We ran PBEsol on a neutral Hf vacancy (6-fold site) in Hf3Co3Ga (Cmcm) (42-atom cell, from the pure elements) and found that its E_f is 3.59 eV.
We ran PBEsol on orthorhombic MoWTl2O8 (Immm) and found that its E_form is -1.47 eV atom⁻¹.
When neutral antisite C on the Si sublattice (CSi) in tetragonal TaSiC2 (P-4m2) (32-atom cell, from the pure elements) is calculated with r2SCAN+SOC, the E_f is 4.76 eV.
We ran LDA on orthorhombic W2S2TeSe (Imm2) and found that its theoretical band gap is 0.27 eV.